| Compound | Space group | System | experiment | Method | Remark | Result |
|---|---|---|---|---|---|---|
| delafossite PdCoO2 | - | B-on-Co substitution, 1 in 7 | - | HSE06 | - | DOS within ~0.4 eV of EF 0.085 states/eV per atom |
| Cr2Ir3B5 | Imm2 | - | - | HISS | - | DOS within ~0.4 eV of EF 0.321 states/eV per atom |
| Au3Cu13 | Amm2 | neutral B interstitial, 32-atom cell | - | r2SCAN+D3(BJ) | - | DOS within ~0.4 eV of EF 0.279 states/eV per atom |
| Hf10In3Sb3 | P-62m | Zn substituting for In, 1 in 6 | - | PET-OMat-S (machine-learned potential) | - | substitution energy E_sub -0.08 eV |
| Cs2ThH2S4 | P-1 | Br-on-S substitution (next to 2 Th), 1 in 16 | - | MS1 | doubtful | net spin magnetization integrated over the cell 0.998 μB |
| YAlSi | P31m | - | - | r2SCAN-L | - | DOS within ~0.4 eV of EF 0.411 states/eV per atom |
| Cu5Al4 | I4/mmm | - | - | PBEsol | - | average volume per atom 13.0 Å3/atom |
| VTc | Pm-3m | Cd substituting for Tc, 1 in 16 | - | PBEsol | - | DOS within ~0.4 eV of EF 0.621 states/eV per atom |
| alpha-quartz GeO2 | - | Li-on-Ge substitution, 1 in 9 | undoped GeO2 (hexagonal, quartz type, P3121): band gap = 6.6 eV | r2SCAN | - | theoretical largest energy gap near the Fermi level 2.236 eV; theoretical E_gap (HOMO-LUMO) 0.838 eV |
| Y4PSe2S | P2/m | - | - | v2-sregTM | - | DOS within ~0.4 eV of EF 0.377 states/eV per atom |
| Mo2ReSSe5 | Cm | - | - | r2SCAN+D3(BJ) | - | lattice parameter a 5.670 Å; b 9.791 Å; c-axis length 6.688 Å; ρ_calc 7.490 g/cc; nearest-neighbor distance averaged over all atoms 2.454 Å; conventional unit-cell parameter β 106.0 deg |
| NiSbAs | Pmn21 | neutral N in an interstitial position, 24-atom cell | - | PBEsol | - | DOS within ~0.4 eV of EF 0.414 states/eV per atom |
| Mg3S2Se(010) surface | Cc | 18.3 Å film | - | SCAN+rVV10 | - | surface energy σ 0.69 J/m^2 |
| TaNbMoP3 | P3m1 | Hf-on-Ta substitution, 1 in 4 | - | TASK | - | DOS within ~0.4 eV of EF 0.311 states/eV per atom |
| TaRh4Al5 | P4/mmm | - | - | PBEsol | - | DOS within ~0.4 eV of EF 0.327 states/eV per atom |
| BaSr2Ca4 | P3m1 | neutral antisite Ba on the Ca sublattice (next to 3 Ba, 6 Ca and 3 Sr), 28-atom cell | - | r2SCAN | doubtful: the cell, or its vacuum, may be too small for this result | average outward breathing displacement of the defect's nearest neighbours 0.033 Å |